According to PBEsol+DMFT, the (010) surface of silver tin chromium selenide AgSnCrSe<sub>3</sub> (Cmcm) (7.2 Å film) has a largest long-lived d-shell local moment in the paramagnetic state of 3.245 μ_B and a largest instantaneous d-shell magnetic moment of 3.457 μ_B. According to PBEsol+DMFT, the (010) surface of cobalt iron selenide CoFe<sub>2</sub>Se<sub>4</sub> (C2/m) (5.2 Å film) has a largest long-lived d-shell local moment in the paramagnetic state of 1.577 μ_B, a largest instantaneous d-shell magnetic moment of 2.254 μ_B and a quasi-particle mass in units of the bare band mass of 2.819. At the PBEsol+DMFT level, intermetallic FeCoNi<sub>4</sub> (Pm) shows a largest long-lived d-shell local moment in the paramagnetic state of 2.380 μ_B and a largest instantaneous d-shell magnetic moment of 2.660 μ_B. At the PBEsol+DMFT level, intermetallic Zr<sub>6</sub>Ti<sub>3</sub>VAg<sub>2</sub> (I4mm) shows a largest long-lived d-shell local moment in the paramagnetic state of 0.743 μ_B, a largest instantaneous d-shell magnetic moment of 2.100 μ_B and a quasi-particle mass in units of the bare band mass of 1.186. At the PBEsol+DMFT level, Sn substituting for V in Ta2VO6 (P42/mnm) (1 in 4) (remark: not the ground state) shows a largest long-lived d-shell local moment in the paramagnetic state of 2.905 μ_B and a largest instantaneous d-shell magnetic moment of 3.001 μ_B. At the PBEsol+DMFT level, Sn on the Ga site (Sn<sub>Ga</sub>) (site 1 of 3) in intermetallic FeGa (R-3m) (1 in 13) shows a largest long-lived d-shell local moment in the paramagnetic state of 1.824 μ_B and a largest instantaneous d-shell magnetic moment of 2.311 μ_B. At the PBEsol+DMFT level, the yttrium cobalt copper sulfide Y<sub>8</sub>Co<sub>3</sub>CuS<sub>4</sub> (Cm) shows a largest long-lived d-shell local moment in the paramagnetic state of 0.259 μ_B, a largest instantaneous d-shell magnetic moment of 1.476 μ_B and a quasi-particle mass in units of the bare band mass of 1.219. According to PBEsol+DMFT, Hf3Co2PtGe3 (Amm2) has a largest long-lived d-shell local moment in the paramagnetic state of 0.352 μ_B, a largest instantaneous d-shell magnetic moment of 1.457 μ_B and a quasi-particle mass in units of the bare band mass of 1.342.